Calculated properties

crystal, case, method, remark, reaction energy (from the separated reactants to the adsorbed products) [eV], reaction energy (from the separated reactants to the separated products) [eV]
amorphous HfO2 surface bearing 6.7 OH groups per nm², "reaction O-H* + HfCp(NMe2)3 → O-Hf(C5H5)(NMe2)2* + HNMe2 (HfCp(NMe2)3 = (cyclopentadienyl)tris(dimethylamido)hafnium) at a full inhibitor layer of ethanethiol (bound by EtSH + OH* → C2H5S* + H2O; 3.3 per nm²), 1.19 nm² cell", r2SCAN+rVV10, "not checked against measurements; a surface atom is drawn up, over an unknown barrier; one patch of a glass that a learned potential made", -1.18, -0.96